Calculated properties

* ZrAg$_{2}$In in P4mm, tetragonal, (110) surface plane, 9.0 Å film: r²SCAN+D3(BJ)-ATM vacuum work function 4.04 eV
* Pd$_{2}$CuIn in I4/mmm, tetragonal, (100) surface plane, 4.1 Å film: GGA-PBEsol (remark: doubtful) vacuum work function 4.71 eV
* Ta$_{4}$TiC$_{5}$ in Immm, orthorhombic, (010) surface plane, 6.6 Å film: GGA-PBEsol vacuum work function 3.56 eV
* Co$_{6}$Ga$_{5}$Al in Cmmm, orthorhombic, (010) surface plane, 12.0 Å film: r²SCAN vacuum work function 4.92 eV
* V7Co6 in R-3m, (10-11) surface, 11.9 Å film: HSE vacuum work function 4.15 eV
* ZrCo$_{4}$P$_{2}$ in P4$_{2}$/mnm, tetragonal, (001) surface plane, 5.2 Å film: GGA-PBEsol vacuum work function 4.53 eV
* GaO in P41212, (001) surface, 11.2 Å film: HSEsol vacuum work function 5.35 eV
* NpTe in Fm-3m, (110) surface, 10.8 Å film: r²SCAN vacuum work function 3.03 eV
* TiRh2Si in I4/mmm, (100) surface, 7.8 Å film: GGA-PBEsol vacuum work function 4.34 eV
* CaAuAgIn in F$\bar{4}$3m, cubic, (110) surface plane, 7.3 Å film: r²SCAN+rVV10 (remark: doubtful) vacuum work function 3.62 eV
* Mg$_{2}$Sn$_{5}$ in P4/mbm, tetragonal, (100) surface plane, 15.6 Å film: GGA-PBEsol vacuum work function 3.90 eV
* WFePt$_{2}$ in P4/mmm, tetragonal, (110) surface plane, 3.8 Å film: GGA-PBEsol vacuum work function 4.91 eV
* MoNiCu$_{2}$ in P4mm, tetragonal, (110) surface plane, 3.7 Å film: LDA vacuum work function 4.88 eV
* AuCu$_{3}$Al$_{2}$ in I4$_{1}$/amd, tetragonal, (001) surface plane, 5.7 Å film: BLYP (remark: doubtful) vacuum work function 3.92 eV
* β-SbO$_{2}$ in C2/c, monoclinic, (001) surface plane, 3.9 Å film: GAM vacuum work function 6.06 eV
* MgNi$_{5}$, (010)-oriented film, about 11 Å thick, with Pt for the outermost Ni: r²SCAN (remark: doubtful) vacuum work function 5.24 eV
* MgYPt$_{4}$Al$_{2}$ in R$\bar{3}$m, rhombohedral, (11$\bar{2}$0) surface plane, 10.7 Å film: r²SCAN vacuum work function 4.35 eV
* BaCaZn in P4/mmm, tetragonal, (110) surface plane, 5.5 Å film: r²SCAN vacuum work function 2.56 eV
* HfCo$_{2}$P$_{2}$ in P$\bar{3}$m1, trigonal, (11$\bar{2}$0) surface plane, 12.7 Å film: rMS-RPBEl vacuum work function 4.26 eV
* MnSe in P63/mmc, (11-20) surface, 3.8 Å film: r²SCAN (remark: not the ground state) vacuum work function 5.05 eV
* Sc$_{6}$SiSe$_{3}$S$_{2}$ in C2/m, monoclinic, (010) surface plane, 5.6 Å film: HSEsol vacuum work function 2.85 eV
* Sc$_{4}$TiO$_{4}$Se$_{4}$ in C2/m, monoclinic, (100) surface plane, 13.1 Å film: AM05 vacuum work function 3.81 eV
* Mn$_{3}$Cu$_{4}$Ge$_{2}$ in P$\bar{6}$2m, hexagonal, (10$\bar{1}$0) surface plane, 6.0 Å film: HISS vacuum work function 4.42 eV
* Np$_{2}$Ni$_{2}$In in P4/mbm, tetragonal, (100) surface plane, 7.0 Å film: r²SCAN (remark: not the ground state) vacuum work function 3.07 eV
* VPd2Au2 in I4/mmm, (110) surface, 7.8 Å film: optB88-vdW vacuum work function 5.21 eV
* MgHfAs$_{2}$ in R$\bar{3}$m, rhombohedral, (10$\bar{1}$0) surface plane, 6.6 Å film: HSE vacuum work function 4.94 eV
* ThCr2Si2-type SrRh$_{2}$As$_{2}$, (100) surface plane, 6.0 Å film: LDA vacuum work function 4.33 eV
* Nb8Ir in I4/mmm, (110) surface, 20.5 Å film: HSE12s vacuum work function 4.62 eV
* BiO$_{2}$ in C2/c, monoclinic, (001) surface plane, 14.6 Å film: r²SCAN+D3(BJ) vacuum work function 6.63 eV
* Ta$_{5}$Ru$_{6}$Pt in Immm, orthorhombic, (001) surface plane, 6.3 Å film: optPBE-vdW vacuum work function 4.92 eV
* Sc$_{3}$SiSe$_{2}$ in C2/c, monoclinic, (010) surface plane, 5.7 Å film: LDA vacuum work function 4.11 eV
* Y$_{2}$NiGe$_{6}$ in Amm2, orthorhombic, (010) surface plane, 4.0 Å film: LDA vacuum work function 4.50 eV